Simulation summary

alpha-lead(II) oxide [P4/nmm, #129], Ni_Pb, site fraction 1/16 / SCAN+rVV10 (remark: doubtful: it includes the strain energy of another functional's geometry) / energy of substitution: 0.6 eV
Hf₅Si₃ (hafnium silicide) [P6₃/mcm, #193], Rh_Hf (15-fold site), site fraction 1/20 / mBEEF (remark: doubtful: it includes the strain energy of another functional's geometry) / energy of substitution: 0.9 eV
YAlGe [I4/mmm], Zn substituting for Al, 1 in 10 / PET-MAD-S 1.6 (machine-learned potential) / energy of substitution: 0.0 eV
Fe-Pd compound FePd₃ [C2/m, #12], Cd_Pd (site 3 of 3), site fraction 1/24 / TM (remark: doubtful: it includes the strain energy of another functional's geometry) / energy of substitution: -0.1 eV